Simulation summary

hexagonal CoFeF6 [No. 175] by r2SCAN+U → E_form -2.4 eV/atom